Calculated properties

PBE0-D3(BJ)//ωB97X-D3(BJ) gives the gas-phase dissociative ionization e⁻ + RuCl3 → RuCl2 + Cl⁺ + 2 e⁻ (remark: not checked against measurements) a thermochemical threshold at 0 K of 15.41 eV.
PBE0-D3(BJ)//ωB97X-D3(BJ) gives ZrCl2⁻ formation by electron attachment to gas-phase ZrFCl2 with loss of a neutral fluorine atom (remark: not checked against measurements) a thermochemical threshold at 0 K of 5.41 eV.
ωB97M-V//ωB97X-D3(BJ) gives dissociative ionization of gas-phase TeO2Cl by electron impact to give TeOCl⁺ + O + 2e⁻ (remark: not checked against measurements) a thermochemical threshold at 0 K of 11.50 eV.
CCSD(T)//ωB97X-D3(BJ) predicts that the gas-phase dissociative ionization e⁻ + Rh(CO)(PH3) → Rh(PH3)⁺ + CO + 2 e⁻ (remark: not checked against measurements) has a thermochemical threshold at 0 K of 8.68 eV.
CCSD(T)//ωB97X-D3(BJ) predicts that the gas-phase ion-pair formation e⁻ + ZnCl(NEtMe) → Zn(NEtMe)⁺ + Cl⁻ + e⁻ (remark: not checked against measurements) has a thermochemical threshold at 0 K of 8.47 eV.
r2SCAN-D4//ωB97X-D3(BJ) gives dissociative ionization of gaseous GeClBr3 into GeClBr2 + Br⁺ + 2 e⁻ by electron impact (remark: not checked against measurements) a thermochemical threshold at 0 K of 14.84 eV.
r2SCAN-D4//ωB97X-D3(BJ) gives the gas-phase dissociative electron attachment e⁻ + Ir(allyl)(CO)3 → Ir(CO)3 + allyl⁻ (remark: not checked against measurements) a thermochemical threshold at 0 K of 2.29 eV.
PBE0-D3(BJ)//ωB97X-D3(BJ) gives dissociative electron attachment to gas-phase SnCl2(NH2) producing SnCl2⁻ and NH2 (remark: not checked against measurements) a thermochemical threshold at 0 K of -0.33 eV.
PBE0-D3(BJ)//ωB97X-D3(BJ) gives the gas-phase dissociative ionization e⁻ + c-C4F7 → c-C4F6 + F⁺ + 2 e⁻ (parent molecule: heptafluorocyclobutyl radical) (remark: not checked against measurements) a thermochemical threshold at 0 K of 19.76 eV.
B2GP-PLYP-D3(BJ)//ωB97X-D3(BJ) predicts that the gas-phase ion-pair formation e⁻ + Hf(vinyl)4 → Hf(vinyl)3⁺ + C2H3⁻ + e⁻ (remark: not checked against measurements) has a thermochemical threshold at 0 K of 8.80 eV.
B2GP-PLYP-D3(BJ)//ωB97X-D3(BJ) predicts that the gas-phase dissociative ionization e⁻ + RhOI → RhO⁺ + I + 2 e⁻ (remark: not checked against measurements) has a thermochemical threshold at 0 K of 11.09 eV.
r2SCAN-D4//ωB97X-D3(BJ) predicts that the gas-phase dissociative electron attachment e⁻ + Rh(acac)(C2H4)2 → Rh(acac)(C2H4)⁻ + C2H4 (acac: acetylacetonato) (remark: not checked against measurements) has a thermochemical threshold at 0 K of 0.92 eV.
CCSD(T)//ωB97X-D3(BJ) predicts that the gas-phase dissociative ionization e⁻ + C3H6 → allyl + H⁺ + 2 e⁻ (parent molecule: propene, allyl: allyl radical) has a thermochemical threshold at 0 K of 17.32 eV.
B2GP-PLYP-D3(BJ)//ωB97X-D3(BJ) gives the gas-phase dissociative ionization e⁻ + Mo(NtBu)(OH) → Mo(NtBu) + OH⁺ + 2 e⁻ (remark: not checked against measurements; a ground state's spin is unsure; spin-contaminated) a thermochemical threshold at 0 K of 18.05 eV.
PBE0-D3(BJ)//ωB97X-D3(BJ) gives the gas-phase dissociative electron attachment e⁻ + CF2ClCF2Cl → CF2ClCFCl + F⁻ (parent molecule: 1,2-dichlorotetrafluoroethane) (remark: not checked against measurements) a thermochemical threshold at 0 K of 1.52 eV.
B2GP-PLYP-D3(BJ)//ωB97X-D3(BJ) predicts that the gas-phase dissociative electron attachment e⁻ + SiMe2Cl → SiMeCl + CH3⁻ (remark: not checked against measurements) has a thermochemical threshold at 0 K of 2.45 eV.
ωB97M-V//ωB97X-D3(BJ) predicts that dissociative ionization of gaseous AuCl(C2H4) to AuCl⁺ + C2H4 + 2e⁻ by electron impact (remark: not checked against measurements) has a thermochemical threshold at 0 K of 12.28 eV.
PBE0-D3(BJ)//ωB97X-D3(BJ) gives the gas-phase ion-pair formation e⁻ + N2O → NO⁻ + N⁺ + e⁻ (parent molecule: nitrous oxide) (remark: not checked against measurements) a thermochemical threshold at 0 K of 19.61 eV.
r2SCAN-D4//ωB97X-D3(BJ) predicts that the gas-phase dissociative electron attachment e⁻ + HfCl2(NEtMe) → HfCl2⁻ + NEtMe (remark: not checked against measurements) has a thermochemical threshold at 0 K of 2.89 eV.
PBE0-D3(BJ)//ωB97X-D3(BJ) predicts that the gas-phase ion-pair dissociation e⁻ + PBr2 → PBr⁺ + Br⁻ + e⁻ (remark: not checked against measurements) has a thermochemical threshold at 0 K of 8.55 eV.
PBE0-D3(BJ)//ωB97X-D3(BJ) gives the gas-phase dissociative ionization e⁻ + AlMe3(CO) → AlMe3 + CO⁺ + 2 e⁻ (remark: not checked against measurements) a thermochemical threshold at 0 K of 14.32 eV.
CCSD(T)//ωB97X-D3(BJ) predicts that dissociative ionization of gas-phase SiHI by electron impact to give SiH⁺ + I + 2e⁻ (remark: not checked against measurements) has a thermochemical threshold at 0 K of 10.86 eV.
ωB97M-V//ωB97X-D3(BJ) predicts that the gas-phase dissociative ionization e⁻ + SiHEt2 → SiHEt + C2H5⁺ + 2 e⁻ (remark: not checked against measurements) has a thermochemical threshold at 0 K of 10.43 eV.
PBE0-D3(BJ)//ωB97X-D3(BJ) predicts that the gas-phase ion-pair formation e⁻ + Rh(dmae) → Rh⁻ + dmae⁺ (rearranged) + e⁻ (dmae: 2-dimethylaminoethoxo) (remark: not checked against measurements; a ground state's spin is unsure; an atom's spin-orbit lowering may be too small) has a thermochemical threshold at 0 K of 7.13 eV.